HSE06 gives a neutral missing Te atom (next to 3 Pd and 1 Ta) in a sheet of NiPdTaTe₃ (supercell of 36 atoms) (remark: doubtful) an E_vac − E_F of 4.7 eV. r2SCAN predicts that the (100) surface of alpha-WP₂ (11.1 Å thick film) has an E_vac − E_F of 4.8 eV. r2SCAN+SOC gives the (101̄0) surface of Au₆SrBa₂ [P6/mmm] (7.1 Å thick film) an E_vac − E_F of 3.1 eV. HSE06 predicts that a (010) surface slab of Ga₂Sr₂BaSi₂ (thickness t ≈ 12 Å (ordered-cell indices), La substitution at the outermost Ba sites) has an E_vac − E_F of 3.6 eV. PBEsol gives the (100) surface of GaCu₂Y₂ [Immm] (6.2 Å thick film) an E_vac − E_F of 3.6 eV. optB88-vdW predicts that the (110) surface of CoSnGe [F4̄3m] (18.7 Å thick film) has an E_vac − E_F of 4.5 eV. mBEEF gives the (010) surface of PdIrSi₂ [P2₁/m] (8.8 Å thick film) an E_vac − E_F of 5.0 eV. HSE06 predicts that the (001) surface of PtRuTa₂ [C2/m] (9.7 Å thick film) has an E_vac − E_F of 4.3 eV. HSE06 predicts that the (001) surface of Cu₆Au₅Pt [Immm] (17.7 Å thick film) has an E_vac − E_F of 4.7 eV. SG4 predicts that the (001) surface of BiZr [P4/nmm] (18.8 Å thick film) has an E_vac − E_F of 4.3 eV. MS1 predicts that the (110) surface of PdIr₈ [I4/mmm] (11.5 Å thick film) has an E_vac − E_F of 5.7 eV. LDA gives the (110) surface of RhMo₂V₃ [P4/mmm] (4.3 Å thick film) an E_vac − E_F of 4.4 eV. HSE06 gives the (010) surface of Au2Sn2Sb [Cmc21] (6.3 Å film) an E_vac − E_F of 4.3 eV. LDA gives the (10-10) surface of Ta2C [P-31m] (17.1 Å film) an E_vac − E_F of 3.4 eV. optPBE-vdW predicts that an isolated sheet of SnZnO₃ [R3m] (2L) (remark: doubtful) has an E_vac − E_F of 5.6 eV. mTASK predicts that the (0001) surface of Ir₃La₈ [R3̄] (12.2 Å thick film) has an E_vac − E_F of 1.9 eV. HSEsol predicts that the (101) surface of Pd₅HfSc₄ [P4/mmm] (12.8 Å thick film) has an E_vac − E_F of 3.7 eV. PBEsol predicts that the (001) surface of Ga₂Os [Fddd] (6.5 Å thick film) has an E_vac − E_F of 4.7 eV. r2SCAN gives the (101̄0) surface of Al₃NiPt₂Hf₃ [P6̄2m] (18.3 Å thick film) an E_vac − E_F of 4.1 eV. r2SCAN+SOC predicts that the (100) surface of Ir₂LaGeP [P4/nmm] (8.3 Å thick film) has an E_vac − E_F of 3.9 eV. r2SCAN gives the (100) surface of Rh₂YB₂C [I4/mmm] (5.6 Å thick film) an E_vac − E_F of 4.2 eV. MS1 gives the (110) surface of IrRuMgGe [F4̄3m] (6.4 Å thick film) an E_vac − E_F of 4.4 eV. LDA gives the (0001) surface of SnGa₂Mn₂ [P3̄m1] (14.9 Å thick film) an E_vac − E_F of 4.8 eV. PBEsol gives the (110) surface of Fe2Ir3Zn [P4/mmm] (3.8 Å film) an E_vac − E_F of 5.2 eV.